At the r²SCAN+rVV10+SOC level, CrSe₂ (No. 166) shows a magnetic moment of 0.76 μB per atom.
According to DFT (PBEsol), Heusler FeCo2Ge (Fm-3m) (-0.8% uniaxial strain along [111]) has a magnetic moment of 1.35 μB per atom. Experimentally, unstrained FeCo2Ge (Heusler, Fm-3m) has a saturation moment per atom of 1.48 μB.
According to DFT-LDA, AlCo₂Fe₂ (No. 166) has a magnetic moment of 1.50 μB per atom.
At the DFT (PBEsol) level, CdCo₂O₃ (No. 156) (remark: not the ground state) shows a magnetic moment of 0.97 μB per atom.